Calculated properties

With RPA@r2SCAN, we obtain for PtS [Fm-3m] an energy relative to the P42/mmc phase of 514.8 meV/atom.
With HSE12s, we obtain for Sc₂HfIn [P4/mmm] (remark: without LO-TO splitting) a maximum zone-center phonon frequency (no LO-TO splitting) of 202 cm⁻¹.